{"formula": "tetragonal SrZnBi2", "sg": "I4/mmm", "xc": "r2SCAN+rVV10", "net spin moment [Bohr magnetons per atom]": 0.0}
{"formula": "tetragonal thallium(I) fluoride", "sg": "P4/nmm", "xc": "r2SCAN+rVV10", "incompressibility [GPa]": 25, "experiment": "TlF (Pbcm): bulk modulus 19.1 GPa"}
{"formula": "tetragonal AgCuB2S4", "sg": "I-4", "xc": "r2SCAN", "volume [Å^3/atom]": 15}
{"formula": "trigonal LuHfN2Cl", "sg": "P3m1", "xc": "DD-r2SCANH with spin-orbit coupling", "DD-r2SCANH minimum direct gap minus fundamental gap [eV]": 0.21}
{"formula": "tetragonal Li2TlS2", "sg": "I4/mmm", "xc": "PBE", "formation enthalpy [eV/atom]": -0.7}
{"formula": "monoclinic GdTi3Te6", "sg": "C2/m", "xc": "r2SCAN+rVV10", "net spin moment [Bohr magnetons per atom]": 0.0}
{"formula": "monoclinic ordered PdI0.5Br1.5", "sg": "Cc", "xc": "r2SCAN with spin-orbit coupling", "r2SCAN spin splitting at the valence band maximum [meV]": 12, "α_R (VBM, r2SCAN) [eV Å]": 0.12, "r2SCAN share of the spin texture along one axis near the VBM [%]": 62, "r2SCAN overall share of valence-band-edge spins along a single axis [%]": 51, "r2SCAN spin splitting at the conduction band minimum [meV]": 38}
{"formula": "orthorhombic Tc3Rh", "sg": "Pmmn", "xc": "r2SCAN", "density ρ [g/cc]": 11.76, "cohesive energy [eV/atom]": 6.21, "density of states at the Fermi level [per eV per atom]": 0.844}